Within rev-vdW-DF2, the band of the C-C stretch of CH2 bonded to two C (mixed with the rock of CH2 bonded to two C; wag of CH2 bonded to two C; the highest in wavenumber of 4 such; one mode per cell) at the reacting site after the step O-H* + Ir(EtCp)(cod) → O-Ir(cod)* + EtCpH (cod = 1,5-cyclooctadiene) on Q³ α-cristobalite SiO2(101) surface (4.9 SiOH nm⁻²) (1.6 nm² surface cell) (remark: such values missed their lab check in r2SCAN+rVV10; the product may have lower forms) is found to have a harmonic wavenumber of 1073 cm⁻¹.
The band of the Ga-O stretch of OH bonded to Ga (one mode per cell) at the reacting site before the step O-H* + SiH3(NiPr2) → O-SiH3* + HNiPr2 on amorphous InGaZnO4 slab bearing 6.9 OH per square nanometer of surface (1.2 nm² surface cell) was studied in GGA-PBEsol (remark: such values missed their lab check in r2SCAN+rVV10; one small patch, and a learned potential made the glass), where its harmonic wavenumber equals 669 cm⁻¹.
Within r2SCAN+rVV10, the band of the Si-B stretch of BH3 bonded to Si (one mode per cell) at the reacting site after the step B2H6(g) → BH3* + BH3(g) (at two neighbouring top atoms (bare Si and bare Si)) on otherwise H-passivated (111) surface of Si (1.2 nm² surface cell) (remark: the product may have lower forms) is found to have a harmonic wavenumber of 531 cm⁻¹ and a harmonic frequency with H replaced by D of 509 cm⁻¹.